Calculated properties

Within HISS, a tellurium-for-astatine substitution (Te_{At}) (site 1 of 4) in monoclinic CdAt3 [C2] (1/24 substitution) (remark: doubtful) is found to have a computed largest gap near EF of 1.554 eV. Within PBEsol+D3(BJ), the (001) facet of orthorhombic Ba2PbF6 [Immm] (19.2 Å thick film) (remark: doubtful: it includes the strain energy of another functional's geometry) is found to have a specific surface energy of 0.63 J m-2. Within PBEsol, tetragonal SrCrNiP2 [I-4m2] is found to have a lowest zone-center optical phonon frequency (negative if imaginary) of 113.7 cm^-1. Within optB88-vdW, a scandium-for-niobium substitution (Sc_{Nb}) in 2H-NbSe2 [P6_3/mmc] (with 12.5% scandium) (remark: doubtful: the cells may differ in a second way, such as a distortion that only some of them made, so their differences needn't come from the stated change) is found to have an electronic density of states near the Fermi level (within about 0.4 eV) of 0.607 states/eV per atom. Within r²SCAN+SOC, a neutral missing tantalum atom (V_{Ta}) (site 2 of 3) in trigonal Ta6CN2 [P-3m1] (36 atoms per supercell) is found to have an electronic density of states near the Fermi level (within about 0.4 eV) of 0.379 states/eV per atom. The (100) facet of tetragonal AgCuHgSiS4 [I-4] (11.0 Å thick film) was studied in HSE06, where its computed Eg equals 0.00 eV. Within MS-PBEl, Bi substituting for Tl in TlTe [C2/c] (1 in 16) is found to have an electronic density of states near the Fermi level (within about 0.4 eV) of 0.162 states/eV per atom. A neutral germanium-on-tellurium antisite defect (Ge_{Te}) in a sheet of GeRhTe3 (30-atom simulation cell, with respect to the elemental phases) was studied in HSE06 (remark: doubtful: it includes the strain energy of another functional's geometry), where its defect formation energy equals 0.99 eV. An iridium-for-copper substitution (Ir_{Cu}) in theta-Al2Cu (with 12.5% iridium) was studied in r2SCAN, where its electronic density of states near the Fermi level (within about 0.4 eV) equals 0.329 states/eV per atom. Within r²SCAN+rVV10, tetragonal Ni8Ge [I4/mmm] is found to have an electronic density of states near the Fermi level (within about 0.4 eV) of 1.036 states/eV per atom and a maximum site-projected spin moment of 0.590 μ_B. Within r²SCAN+SOC, the (110) facet of tetragonal ordered W0.5Mo0.5Ge2 [P4/mmm] (9.3 Å thick film) is found to have an E_vac − EF of 4.35 eV. Within r2SCAN, a neutral missing cesium atom (V_{Cs}) (next to 2 Br and 4 Cl) in cubic ordered CsCl0.75Br0.25 [Pm-3m] (32 atoms per supercell) is found to have a computed largest gap near EF of 5.331 eV and a computed highest occupied to lowest unoccupied eigenvalue gap of 0.000 eV. Within PBEsol, the (100) facet of tetragonal Ta2Ni3 [P4/nmm] (9.4 Å thick film) is found to have an E_vac − EF of 4.30 eV. ZrTi2Pt2NiGe3 [Cm] was studied in TM (remark: doubtful: it includes the strain energy of another functional's geometry), where its formation energy per atom equals -0.80 eV/atom. A selenium-for-iodine substitution (Se_{I}) in tetragonal AgFeI4 [I-4] (with 5% selenium) was studied in PBEsol (remark: not the ground state; doubtful: the moment doesn't fit the electron count, so bands are partly filled on this k-mesh), where its net magnetic moment of the simulation cell (spin only) equals 23.75 μ_B and its maximum site-projected spin moment equals 3.452 μ_B. Within WC, trigonal Ba3RuCu2O9 [P-3m1] is found to have an electronic density of states near the Fermi level (within about 0.4 eV) of 0.540 states/eV per atom, a spin polarization around the Fermi energy of 26.11 % and a maximum site-projected spin moment of 0.667 μ_B. Within SOGGA, AgInBi [Immm] is found to have an electronic density of states near the Fermi level (within about 0.2 eV) of 0.423 states/eV per atom. Within PET-OMat-S (machine-learned potential), hexagonal Hf3Zr3FeSn2 [P-62m] is found to have a bulk modulus B of 109 GPa. The (100) facet of tetragonal Ce2Pd2In [P4/mbm] (7.7 Å thick film) was studied in PBEsol, where its electronic density of states near the Fermi level (within about 0.2 eV) equals 3.349 states/eV per atom, its spin polarization around the Fermi energy equals 67.39 % and its maximum site-projected spin moment equals 0.946 μ_B. Within MS2, a gallium-for-aluminum substitution (Ga_{Al}) (11-fold site) in hexagonal IrAl3 [P6_3/mmc] (with 16.7% gallium) is found to have an electronic density of states near the Fermi level (within about 0.4 eV) of 0.246 states/eV per atom. orthorhombic Ca3Ag2AuPSb2 [Amm2] was studied in LDA (remark: doubtful: it includes the strain energy of another functional's geometry), where its formation energy per atom equals -0.74 eV/atom. Within LDA, tetragonal Sr2MgAu3Al4 [P-4m2] is found to have an electronic density of states near the Fermi level (within about 0.4 eV) of 0.505 states/eV per atom. Within r2SCAN, the (100) facet of orthorhombic BaCaCdPAs [Cmc2_1] (8.7 Å thick film) is found to have a computed minimum direct band gap of 1.104 eV. A (001) film of Ti5O2 (about 8 Å thick) was studied in PBEsol, where its lattice parameter along the a axis equals 5.111 Å, its unit cell dimension b equals 12.91 Å, its average nearest-neighbor distance ⟨dNN⟩ equals 2.024 Å and its thickness t measured between outermost atomic centres equals 6.527 Å. Within HSE06, tetragonal Ba2MoO4 [I4/mmm] (remark: doubtful: a missing or small moment may come from starting with too little spin, or none) is found to have a computed Eg of 0.00 eV. Within SG4, monoclinic TiNiSi4 [C2/m] is found to have an electronic density of states near the Fermi level (within about 0.4 eV) of 0.353 states/eV per atom. Ta substituting for V (site 1 of 3) in V5Ni [C2/m] (1 in 20) was studied in HSE06, where its ΔE_sub equals 0.24 eV. The (101) surface of TiNb4Ge3 [I4/mcm] (4.5 Å film) was studied in HSE06, where its electronic density of states near the Fermi level (within about 0.2 eV) equals 0.585 states/eV per atom. A tungsten-for-molybdenum substitution (W_{Mo}) in tetragonal Nb7Mo [I4/mmm] (1/4 substitution) was studied in HSE06, where its ΔE_sub equals 0.17 eV. A nickel-for-iron substitution (Ni_{Fe}) in cubic Ba2FeTaO6 [Fm-3m] (1/4 substitution) was studied in PBEsol (remark: not the ground state), where its ΔE_sub equals 1.61 eV. A cadmium-for-indium substitution (Cd_{In}) in trigonal ordered In0.5Ga0.5Sb [P3m1] (1/9 substitution) was studied in r2SCAN, where its lattice parameter along the a axis equals 4.461 Å, its c equals 7.401 Å, its average distance from the dopant site to its 4 nearest neighbors equals 2.776 Å and its change in average atomic volume equals -0.602 %. A boron-for-selenium substitution (B_{Se}) in tetragonal Ta2Se [P4/nmm] (1/8 substitution) was studied in r²SCAN+rVV10, where its ΔE_sub equals 1.34 eV.